crystal  space group  theory  remark  electron effective mass [m₀]
NbScSrBaO6  Cm  r2SCAN  doubtful  0.72
PbSr3O4  Amm2  rVV10  -  0.60
YAcNa2Se4  P2/m  optB86b-vdW  doubtful  0.52
La2Zr2O5Te2  I4/mmm  r2SCAN  -  0.81
BAl3P3As  P3m1  r2SCAN  -  0.20
Al2Ga3AsP4  Imm2  LDA  doubtful  0.35
MgCaCs2As2  P-4m2  r2SCAN+rVV10  -  0.25
TiSn3S4Se4  P3m1  HSE06+D3(BJ)  -  0.59
HfIn2Br2I4  C2/m  r2SCAN  -  1.10
Ba3Se2Te  P-3m1  N12  -  0.40
Sc2S2BrI  Pmm2  r2SCAN+rVV10  doubtful  1.82
Al2InP2N  I-4m2  PBEsol  -  0.08
CdZnBe2Te4  Pc  r2SCAN  doubtful  0.32
K2Li4AsSb  Pmm2  r2SCAN  -  0.28
TiSeHI  R3m  TASK  -  1.18
Cd2SiTe4  I-42m  r2SCAN+D3(BJ)-ATM  doubtful  0.83
AuInI2  C2/m  r2SCAN  -  0.42
ZrMgBaSe4  P4/nbm  r2SCAN  -  0.88
NaAsTi2O6  C2/m  PBEsol  -  1.37
InCsTe2  I-4m2  r2SCAN  -  0.18
Na2AlGaS4  I-42m  WC  -  0.26
Al6ScInN8  P3m1  WC  -  0.46
CaS2O6  R3  HSE06+D3(BJ)  -  0.93
HgZn6S6Se  R3m  LDA  -  0.11
Sr2Sc2O5  C2/m  mTASK  doubtful  2.11
CuLaO2  P6_3/mmc  r2SCAN+D3(BJ)-ATM  -  0.84
Sr4S3Se  Pm-3m  PBEsol  -  0.39
Ca8BaAs2P4  P1  PBEsol  doubtful  0.72
SnCdRbKCl6  R3  PBEsol  -  0.41
OsNbLiSi  F-43m  mBEEF  -  0.30
Pb3CdTe4  Pmm2  SCAN  doubtful: the gap is so narrow that the bands may be inverted  0.22
Cs2SeS2  Cmc21  r2SCAN  -  0.62